Simulation summary

BaReF$_{6}$ (R-3m, no. 166), (11-20)-oriented surface, 11.2-Å-thick slab
functional: r²SCAN+rVV10
magnetization M: 0.38 μB per atom

Fe$_{3}$Sn, slab cut parallel to the (10-10) plane, ≈9-Å-thick layer
functional: BLYP
magnetization M: 1.69 μB per atom

CoPt$_{2}$Cu$_{2}$ (R-3m, no. 166), (10-11)-oriented surface, 9.2-Å-thick slab
functional: DFT-LDA
magnetization M: 0.46 μB per atom

WMoVSe6 (Cm)
functional: BEEF-vdW
magnetization M: 0.09 μB per atom

Rh$_{6}$CoPt$_{2}$, slab cut parallel to the (100) plane, ~11 Å thick, indexed on the ordered crystal's axes, outermost Rh replaced by Ir
functional: HISS
remark: doubtful: the cells may be in different spin or electronic states, so their differences needn't come from the stated change
magnetization M: 1.30 μB per atom

MnFe7 (I4/mmm)
functional: BEEF-vdW
magnetization M: 1.99 μB per atom

calcium iridate, slab cut parallel to the (001) plane, ~10 Å thick, outermost O replaced by Se
functional: r2SCAN meta-GGA
magnetization M: 0.10 μB per atom

Ir$_{8}$Rh$_{2}$Co (C2/m, no. 12), (001)-oriented surface, 11.6-Å-thick slab
functional: DFT (PBEsol)
magnetization M: 0.14 μB per atom

UNa2S3 (C2/m, #12)
functional: HISS
magnetization M: 0.33 μB per atom

CoNi$_{4}$Ag$_{3}$ (Cmmm, no. 65)
functional: HSE06 hybrid DFT
magnetization M: 0.72 μB per atom

Co$_{2}$AlSi (Fm-3m, no. 225), (110)-oriented surface, 7.9-Å-thick slab
functional: BEEF-vdW
magnetization M: 0.00 μB per atom

Ru7Co (P-6m2), (11-20) surface, 5.4 Å film
functional: r2SCAN meta-GGA
remark: doubtful
magnetization M: 0.44 μB per atom

Fe$_{2}$Pt$_{3}$Al (Cmmm, no. 65), (010)-oriented surface, 17.5-Å-thick slab
functional: r2SCAN meta-GGA
magnetization M: 1.17 μB per atom

AlVO$_{3}$ (C2/m, no. 12)
functional: HSE06 hybrid DFT
magnetization M: 0.40 μB per atom

ErAuSn (P6$_{3}$mc, no. 186), (10-10)-oriented surface, 4.0-Å-thick slab
functional: r2SCAN meta-GGA
magnetization M: 0.96 μB per atom

Zr$_{3}$Mn$_{2}$Zn (P4/mmm, no. 123), (110)-oriented surface, 4.5-Å-thick slab
functional: DFT (PBEsol)
magnetization M: 0.41 μB per atom